Simulation summary

Formula, Symmetry, Case, Theory, Remark, Result
baddeleyite (ZrO2), -, "defect pair of a native oxygen interstitial and a native oxygen interstitial, charge +1, spin 1/2, about C1 symmetry, nucleus: O with 3 Zr at 2.06 to 2.14 Å and 1 O at 2.28 Å, 2.28 Å from the atom with the most spin", HSE06 hybrid DFT, -, ¹⁷O Fermi contact term -23.5 MHz; anisotropic ¹⁷O hyperfine coupling constant b (A∥ = a + 2b) -18.2 MHz; ¹⁷O nuclear quadrupole coupling e²Qq/h 1.11 MHz; EFG asymmetry (V_xx − V_yy)/V_zz 0.27; atomic spin population (Voronoi partitioning) 0.104 electrons; N_s↑ − N_s↓ in the atom's PAW sphere 0.004 electrons
Ru, P63/mmc, Mo substituting for Ru at the I2 intrinsic stacking fault on (0001), r2SCAN meta-GGA, this method missed its lab check, "change in fault energy per 1% of sites, estimated for a dilute random solid solution -3.3 mJ/m²"
gaseous TiF4(PMe3), -, name: tetrafluoro(trimethylphosphine)titanium, binary-encounter-Bethe (BEB) theory on Hartree-Fock orbitals with an ωB97M-V threshold, not checked against measurements; Hartree-Fock's electronic state may differ from DFT's, maximum of the total ionization cross section σ_ion(E) for electron collisions 17.1 Å²; electron kinetic energy at the ionisation cross-section peak (E_peak) 93 eV
theta-Al2O3, -, "vacant oxygen site, global-minimum configuration found for each charge state", HSE06 hybrid DFT, the supercell may bias an open shell's anisotropy; a charge isn't stable at this strain; not checked against measurements, "change in defect formation energy at +2% biaxial strain in the (001) plane for charge state -1, with the Fermi level at the VBM 14 meV"
monoclinic HfO2, P21/c, "interstitial C, charge +1, C1 symmetry, local vibrational mode: the 2nd highest of 2, an asymmetric O-C-O stretch", r2SCAN meta-GGA, -, fraction of the mode's kinetic energy localized on the defect's C atom 0.57; mode kinetic energy fraction on O at 1.43 Å from the defect's C 0.17; mode kinetic energy fraction on O at 1.42 Å from the defect's C 0.12
a-InGaZnO (In:Ga:Zn = 2:3:1), -, "O atom (bonded to 2 In and 2 Ga at 1.90 to 2.37 Å), melt-quench model no. 2, without defects", r2SCAN meta-GGA, such values missed their lab check; a learned potential made the glass, NQCC C_Q for ¹⁷O -2.88 MHz; electric-field-gradient (EFG) asymmetry η 0.85
a 4-atom Ni cluster on α-cristobalite SiO2(101) with 4.9 F per nm², -, "lowest form found, unreacted with the surface", r²SCAN+rVV10, this method missed its lab check; rests on an intact structure that is metastable against reacting with the surface, dissociation energy into adsorbed 2-atom and 2-atom clusters 2.88 eV
4H-SiC, -, "molybdenum incorporated on the carbon sublattice, 4H polytype, C(h) site, neutral, Mo relaxed off-site into an interstitial-vacancy-like configuration, defect concentration 1×10²⁰ cm⁻³", PBEsol (partly with r²SCAN force constants) + T-matrix and Boltzmann transport, "the same calculation in r2SCAN missed its lab check; from a small supercell, whose images affect the defect strongly", average phonon-defect scattering rate at 2 THz due to the mass difference only 0.92 ns⁻¹; average phonon-defect scattering rate at 3 THz due to the mass difference only 6.8 ns⁻¹; average phonon-defect scattering rate at 4 THz due to the mass difference only 42 ns⁻¹; average phonon-defect scattering rate at 6 THz due to the mass difference only 300 ns⁻¹; average phonon-defect scattering rate at 8 THz due to the mass difference only 77 ns⁻¹; average phonon-defect scattering rate at 12 THz due to the mass difference only 77 ns⁻¹
the gas-phase reaction Ru(dmap)3 + H2O → Ru(OH)(dmap)2 + Hdmap, -, dmap: 1-dimethylamino-2-propoxo, ωB97M-V//PBE0-D3(BJ), not checked against measurements, "molar enthalpy of reaction, Δ_rH_m, at 298 K 36.9 kJ mol⁻¹; reaction free energy at 298 K and 1 bar 12 kJ mol⁻¹; reaction free energy at 500 K and 1 bar -3 kJ mol⁻¹; reaction free energy at 700 K and 1 bar -18 kJ mol⁻¹"
reduced-density amorphous InGaZnO4 (ρ = 4.75 g cm⁻³), -, "O atom (bonded to 1 In, 1 Ga and 1 Zn; 2.49 Å from the defect) at an O vacancy holding one H (charge +1; as H on metal; the missing O was bonded to 2 In, 1 Ga and 1 Zn; nearest metals Zn at 2.1 Å, Ga at 2.2 Å, In at 2.6 Å, In at 2.7 Å and Ga at 3.3 Å)", LAK on r²SCAN geometries, "such values missed their lab check; a learned potential made the glass; the sign means little, as η is near 1", NQCC C_Q for ¹⁷O -4.33 MHz
the aqueous reaction NH2OH + SiF(OH)2(OSiH3) → SiF(OH)2(ONH2) + SiH3(OH), -, "undissociated molecules at 1 mol/L in pure water, no explicit solvent", LC-ωPBE-D3(BJ)/SMD//B3LYP-D4, checked against only a few measurements, free energy of reaction ΔG_r (T = 25 °C) 22.9 kJ mol⁻¹
Σ5 (310)[001] symmetric tilt CSL boundary of an L1_2 Al3Sc bicrystal with hydrogen in interstitial boundary sites, -, GB solute coverage = 1.89 atoms nm⁻², LAK + Landauer transport, the same calculation in r2SCAN missed its lab check on pure metals' clean boundaries; may not be converged, ΔRA relative to the clean boundary 0.13 fΩ m²; ASR (area-specific resistance) 1.94 fΩ m²; mean reflection coefficient for electrons 52.9 %; areal Landauer conductance 0.2721 ×10¹⁵ S/m²
hexagonal close-packed Re, -, r2SCAN-relaxed structure, HSE06 + Boltzmann transport with a constant mean free path, not checked against measurements; the lattice has imaginary phonons at 295 K in one or more functionals, "Δρ_⊥/ρ_0 (orbital, averaged over three axes, Bλ = 100 T·nm) 1.2 %; Δρ_⊥/ρ_0 (orbital, averaged over three axes, Bλ = 1000 T·nm) 28 %; orbital LMR at B × MFP = 100 T nm (mean of three axes) 0.58 %; orbital LMR at B × MFP = 1000 T nm (mean of three axes) 12 %"
bare W(110), -, "reaction SiMe2(nBu)(NMe2) → SiMe2(nBu)* + NMe2* (SiMe2(nBu)(NMe2) = butyl(dimethylamino)dimethylsilane), 1.13 nm² cell, gas at 10 Pa", transition-state theory on optB88-vdW//r²SCAN+rVV10, "r2SCAN+rVV10 missed its lab check on sticking probabilities; a lower path may exist; crowded by its periodic images; the product can fall back, so it assumes a further step that takes 1 s; with estimated vibrations", "log10 of the site-normalised net rate (s⁻¹) at 150 °C, parallel reactions not considered 1.4; log10 of the site-normalised net rate (s⁻¹) at 250 °C, parallel reactions not considered -1.0; log10 of the site-normalised net rate (s⁻¹) at 350 °C, parallel reactions not considered -3.6; log10 of the site-normalised net rate (s⁻¹) at 450 °C, parallel reactions not considered -5.5"
β-Ga2O3, -, "manganese incorporated on the gallium sublattice, charge 0, spin 2, on the Ga site with 6 O at a mean 2.00 Å, about C1 symmetry, nucleus: Ga with 6 O at 1.94 to 2.07 Å, 3.06 Å from the atom with the most spin, mean of 2 alike", HSE06 hybrid DFT, -, C_Q(⁶⁹Ga) 10.8 MHz; EFG asymmetry (V_xx − V_yy)/V_zz 0.14; atomic spin population (Voronoi partitioning) 0.003 electrons; N_s↑ − N_s↓ in the atom's PAW sphere 0.002 electrons; p-projected spin magnetization within the atom's PAW sphere 0.002 electrons
the aqueous cleavage of the Ge-H bond of GeH(GeH3)2-H (a cluster model of germanium) by water, -, "6 further explicit waters, in pure water, direct path with no adduct", ωB97M-V/SMD//B3LYP-D4, this method missed its lab check; ωB97M-V's barriers for Ge and SiGe are far above those from measured etch rates, Gibbs free energy barrier at 25 °C (largest rise from the reactants or any preceding minimum) 192.5 kJ mol⁻¹; log10 of the pseudo-first-order Eyring rate constant per bond in s⁻¹ at 25 °C in pure water -20.9
CH3Cl* ⟶ CH3* + Cl* at the Si-terminated (011) facet of PtSi (lattice constants b < a < c), -, -, r²SCAN+rVV10//rev-vdW-DF2, not checked against measurements, ΔE of reaction with adsorbates at infinite separation -2.98 eV
amorphous In-Ga-Zn oxide (In:Ga:Zn = 1:1:4), -, "Zn atom (bonded to 5 O; 3.81 Å from the defect) at an O vacancy holding two H (charge 0; as two H on metals; the missing O was bonded to 1 Ga and 2 Zn; nearest metals Zn at 1.8 Å, Zn at 1.9 Å, Ga at 2.4 Å, Zn at 3.3 Å and Ga at 3.3 Å)", r2SCAN meta-GGA, not checked against measurements; a learned potential made the glass; with the core hole its sign may differ, initial-state chemical shift of the Zn 1s binding energy from its mean in the defect-free film -0.48 eV; change in the atom's initial-state Zn 1s binding energy on introducing the defect 0.04 eV
B2 NiAl, -, vanadium incorporated on the nickel sublattice, RPBE, not checked against measurements, triply degenerate eigenvalue of the elastic dipole tensor (> 0 for dilatation of the crystal) 6.1 eV
polar orthorhombic (Pca21) Hf0.5Zr0.5O2 with Ti on 6.25% of the cation sites, -, "(001) film at +2% biaxial strain, one quasi-random Hf15Zr15Ti2O64 cell, uniform polarization reversal with oxygen crossing the cation planes, through Pbcm", HSE06 on r²SCAN+rVV10 geometries, -, theoretical band-gap energy (at the transition state) 4.43 eV
gas-phase dissociative ionization e⁻ + HfCp2(OH)2 → HfCp2(OH)⁺ + OH + 2 e⁻, -, -, PBE0-D3(BJ)//ωB97X-D3(BJ), not checked against measurements, thermochemical threshold E_th(0 K) 10.16 eV
adsorbate-free Co (0001) facet, -, "C atom (in CH3Ga; bonded to 3 H and Ga) of reacted GaMe3 (split into CH3Ga (on Co) and 2 × CH3 (on Co)), at a coverage of 1.19/nm²", r²SCAN ΔSCF on r²SCAN+rVV10 geometries, not checked against measurements; other products may be lower, "initial-state part of the C 1s shift (relative to C bonded to 3 H and Ga in gaseous GaMe3, after adding the adsorbate-free surface's work function) 1.54 eV"
dissociative attachment process e + SnF2Br2 → Br + SnF2Br⁻ in the gas phase, -, -, ωB97M-V//ωB97X-D3(BJ), not checked against measurements, thermochemical threshold E_th(0 K) -1.15 eV
"Hf0.5Zr0.5O2:Ba (Pca2₁, 3.12% cation-site substitution, 1.56% of O sites vacant for charge balance)", -, "stress-free, Zr16Hf15BaO63 SQS supercell, one configuration", HSE06 hybrid DFT, not checked against measurements, mean high-frequency relative permittivity 4.53